Calculated properties

DD-RSH-CAM predicts that a scandium dopant on a zirconium site (Sc_Zr) in hafnium zirconate (HfZrO4) in P-1 (ordered alloy) has a minimum Sc–O interatomic distance in charge state +2 of 2.00 Å, an off-centre displacement of the Sc atom at charge +2 of 0.33 Å, a minimum Sc–O interatomic distance in charge state +1 of 2.06 Å, an off-centre displacement of the Sc atom at charge +1 of 0.22 Å, a minimum Sc–O interatomic distance in charge state -1 of 2.06 Å and an off-centre displacement of the Sc atom at charge -1 of 0.03 Å.
LAK on r²SCAN geometries gives an O atom (bonded to 2 In and 1 Ga; 2.98 Å from the defect) at an O vacancy holding one H (charge -1; as H on metal; the missing O was bonded to 2 In and 1 Ga; nearest metals Ga at 1.8 Å, In at 2.0 Å, In at 2.4 Å, In at 3.4 Å and In at 3.5 Å) in amorphous indium gallium oxide with an atomic In:Ga ratio of 2:1 (remark: such values missed their lab check; a learned potential made the glass; it may ionize in a larger cell; metals trap two of the electrons, and in HSE06 such forms are almost never as stable as charge +1; includes a lasting rearrangement of the glass) a ¹⁷O QCC (C_Q) of 3.52 MHz.